Computed values

formula & symmetry & case & functional & result \\
\hline
monoclinic CdZn$_{3}$O$_{4}$ & Pm, no. 6 & (001) biaxial strain, ε$_{∥}$ = +3%, ε$_{⊥}$ = 0 & r2SCAN & hole conductivity effective mass (directional harmonic mean) 0.393 m_e \\
rhombohedral LaYAlGaO$_{6}$ & R3, no. 146 & (0001) plane strained biaxially by -1.5% & r2SCAN & hole conductivity effective mass (directional harmonic mean) 1.650 m_e \\
trigonal sulphur & P3$_{2}$21, no. 154 & under 3 GPa pressure & revPBE+D3 & hole conductivity effective mass (directional harmonic mean) 0.494 m_e \\
rhombohedral LaAlO3 & R-3c & +2% biaxial strain in the (0001) plane & r2SCAN & hole conductivity effective mass (directional harmonic mean) 1.101 m_e; energy relative to the unstrained structure 11.65 meV per atom; average in-plane stress (tensile positive) 8.637 GPa \\